Task: estimate the HSE06 result for HgZn3S3Te (R3m) (+1.6% uniaxial strain along [1-100]).
Answer: energy difference ΔE with respect to the unstrained lattice 1.351 meV atom⁻¹ and uniaxial normal stress (compression negative) 1.150 GPa

Task: estimate the PBEsol result for SrSnO3 (Cmcm) (+1.6% uniaxial strain along [100], other dimensions held).
Answer: energy difference ΔE with respect to the unstrained lattice 3.177 meV atom⁻¹ and uniaxial normal stress (compression negative) 4.767 GPa

Task: estimate the TM result for hexagonal lanthanum copper oxide LaCuO2 (No. 194) (-0.5% isotropic strain within the (0001) plane).
Answer: energy difference ΔE with respect to the unstrained lattice 0.812 meV atom⁻¹ and average of the two in-plane principal stresses (tension taken as positive) -0.792 GPa

Q: What does PET-OMat-S (machine-learned potential) give for trigonal strontium magnesium nitride SrMg2N2 (No. 164) (uniaxial strain ∥ [1-100]: +1.5%)?
A: The energy difference ΔE with respect to the unstrained lattice is 1.663 meV atom⁻¹ and the uniaxial normal stress (compression negative) is 2.414 GPa.

Q: What does r2SCAN give for Ba3MoO6 (C2/m) (+1.5% biaxial strain in the (001) plane)?
A: The energy difference ΔE with respect to the unstrained lattice is 2.476 meV atom⁻¹ and the average of the two in-plane principal stresses (tension taken as positive) is 1.541 GPa.

Q: What does HSE06 give for rhombohedral GeSi8C (No. 160) (+1.5% isotropic strain within the (10-10) plane)?
A: The energy difference ΔE with respect to the unstrained lattice is 5.690 meV atom⁻¹ and the average of the two in-plane principal stresses (tension taken as positive) is 3.303 GPa.

Q: What does r2SCAN give for Zn2STe (P-4m2) (-0.8% uniaxial strain along [001])?
A: The energy difference ΔE with respect to the unstrained lattice is 0.223 meV atom⁻¹ and the uniaxial normal stress (compression negative) is -0.347 GPa.

Q: What does Stillinger-Weber (force field) give for tetragonal ordered Cd0.25Zn0.75Se (No. 115) ((110)-plane biaxial strain: +1.5%, cell clamped out of plane)?
A: The energy difference ΔE with respect to the unstrained lattice is 4.609 meV atom⁻¹ and the average of the two in-plane principal stresses (tension taken as positive) is 2.031 GPa.

Task: estimate the PET-OMAD-S (machine-learned potential) result for monoclinic PbCd2SeTe2 (No. 8) (uniaxial strain ∥ [010]: +1.5%).
Answer: energy difference ΔE with respect to the unstrained lattice 0.698 meV atom⁻¹ and uniaxial normal stress (compression negative) 0.427 GPa

Q: What does r2SCAN give for Cs2HfBr5I (I4mm) (+2% uniaxial strain along [110])?
A: The energy difference ΔE with respect to the unstrained lattice is 0.568 meV atom⁻¹ and the uniaxial normal stress (compression negative) is 0.239 GPa.

Task: estimate the r2SCAN result for LiCdInSe3 (Cm) (+2.4% biaxial strain in the (001) plane, other dimensions held).
Answer: energy difference ΔE with respect to the unstrained lattice 8.141 meV atom⁻¹ and average of the two in-plane principal stresses (tension taken as positive) 1.899 GPa

Q: What does r2SCAN give for rhombohedral calcium cadmium zinc telluride CaCd2Zn2Te5 (No. 160) (uniaxial strain ∥ [0001]: +1.5%)?
A: The energy difference ΔE with respect to the unstrained lattice is 1.415 meV atom⁻¹ and the uniaxial normal stress (compression negative) is 0.896 GPa.

Q: What does LAK give for trigonal In2NP (No. 156) (+0.75% isotropic strain within the (0001) plane)?
A: The energy difference ΔE with respect to the unstrained lattice is 0.905 meV atom⁻¹ and the average of the two in-plane principal stresses (tension taken as positive) is 1.154 GPa.

Task: estimate the EAM (force field) result for Heusler TiCo2Al (uniaxial strain ∥ [110]: +2%) (remark: doubtful).
Answer: energy difference ΔE with respect to the unstrained lattice -0.277 meV atom⁻¹ and uniaxial normal stress (compression negative) 0.181 GPa

Q: What does r2SCAN+D4 give for In2Al3As3P2 (R3m) (+1% biaxial strain in the (0001) plane)?
A: The energy difference ΔE with respect to the unstrained lattice is 2.372 meV atom⁻¹ and the average of the two in-plane principal stresses (tension taken as positive) is 1.577 GPa.

Task: estimate the MACE-MPA-0 (machine-learned potential) result for tetragonal hafnium titanium silicide HfTiSi (No. 129) (ε = +2.4% along [110], all other strain components zero).
Answer: energy difference ΔE with respect to the unstrained lattice 8.677 meV atom⁻¹ and uniaxial normal stress (compression negative) 6.573 GPa

Task: estimate the r2SCAN result for rhombohedral CdSiF6 (No. 148) (+1% isotropic strain within the (10-10) plane).
Answer: energy difference ΔE with respect to the unstrained lattice 0.523 meV atom⁻¹ and average of the two in-plane principal stresses (tension taken as positive) 0.677 GPa

Task: estimate the HSE06 result for Al5P3BiSb (R3m) (+3.6% shear strain between [1-100] and [0001]).
Answer: energy difference ΔE with respect to the unstrained lattice 3.180 meV atom⁻¹ and shearing stress (τ) 1.155 GPa

Task: estimate the PBEsol result for cubic VMnAl2 intermetallic (No. 216) (uniaxial strain ∥ [110]: -3%).
Answer: energy difference ΔE with respect to the unstrained lattice 6.154 meV atom⁻¹ and uniaxial normal stress (compression negative) -5.062 GPa

Q: What does GFN1-xTB (tight binding) give for trigonal B4P3Sb (No. 156) (ε = +1% along [1-100], all other strain components zero)?
A: The energy difference ΔE with respect to the unstrained lattice is 1.324 meV atom⁻¹ and the uniaxial normal stress (compression negative) is 3.202 GPa.

Q: What does MACE-MPA-0 (machine-learned potential) give for alpha-V2O5 (-0.5% isotropic strain within the (001) plane)?
A: The energy difference ΔE with respect to the unstrained lattice is 0.489 meV atom⁻¹ and the average of the two in-plane principal stresses (tension taken as positive) is -1.091 GPa.

Task: estimate the SevenNet-l3i5 (machine-learned potential) result for monoclinic PbCd3Se2S2 (No. 5) ([001]–[010] shear strain: +4.5%).
Answer: energy difference ΔE with respect to the unstrained lattice 1.673 meV atom⁻¹ and shearing stress (τ) 0.400 GPa

Q: What does PBEsol give for Cs2AgRhCl6 (P-3m1) (+2% biaxial strain in the (10-10) plane, other dimensions held)?
A: The energy difference ΔE with respect to the unstrained lattice is 1.681 meV atom⁻¹ and the average of the two in-plane principal stresses (tension taken as positive) is 0.454 GPa.

Task: estimate the GAM result for MgZn3Se3Te (Amm2) (-3% biaxial strain in the (001) plane).
Answer: energy difference ΔE with respect to the unstrained lattice 10.13 meV atom⁻¹ and average of the two in-plane principal stresses (tension taken as positive) -1.983 GPa